First-principles data

CeFe4Sb12 (space group Im-3) by r2SCAN → nearest neighbours (Fe–Sb) 2.55 Å, nearest neighbours (Ce–Sb) 3.40 Å
orthorhombic Ca2ZnSn (space group Amm2) by r2SCAN → electrons per atom (filled shells, Zn 3d) 10, band centre from the Fermi level (filled shells, Zn 3d) -7.08 eV, electrons per atom (filled shells, Sn 5s) 1.7, band centre from the Fermi level (filled shells, Sn 5s) -6.99 eV, electrons per atom (filled shells, Sn 5p) 4.3, band centre from the Fermi level (filled shells, Sn 5p) -1.58 eV
orthorhombic RhPTe (space group Pbca) by r2SCAN → electron mass (along b) 0.57 m_e, electron mass (along c) 1.8 m_e, electron mass (along a) 2.0 m_e
rhombohedral NaCd2PuO6 (space group R3) by r2SCAN+U → electrons per atom (filled shells, O 2p) 4.8, band centre from the valence band top (filled shells, O 2p) -1.98 eV
tetragonal copper thiophosphate (space group I-42m) by r2SCAN → bulk modulus 89 GPa
tetragonal Sr3YZn4 (space group P4/mmm) by r2SCAN → mean Bader charge (Sr) 1.23 e, mean Bader charge (Y) 1.47 e, mean Bader charge (Zn) -1.29 e
tetragonal Ba5AgAu4 (space group P4/mmm) by r2SCAN → mean Bader basin volume (Ba) 27.8 Å³, mean Bader basin volume (Ag) 36.2 Å³, mean Bader basin volume (Au) 36.2 Å³
MgRh4Zn2Si (space group P4/mmm) by r2SCAN → interband ε2 (3 eV) 12, interband ε2 (5 eV) 5.3
monoclinic BaSr3Mg (space group C2/m) by r2SCAN → nearest neighbours (Sr–Mg) 3.61 Å, nearest neighbours (Ba–Ba) 4.28 Å
orthorhombic Ca7As3N2 (space group Cmmm) by r2SCAN+rVV10 → mean interband ε2 from 800 to 2500 nm 4.2
orthorhombic Ti5Ge2Sb2 (space group Cmce) by r2SCAN → absorption of a small sphere in water (400 to 700 nm) 14 μm²/μm³, absorption of a small sphere in water (700 to 1350 nm) 6.5 μm²/μm³
Sr2Rh5Si4 (space group Fmmm) by r2SCAN → absorption of a small sphere in water (400 to 700 nm) 23 μm²/μm³, absorption of a small sphere in water (700 to 1350 nm) 6.1 μm²/μm³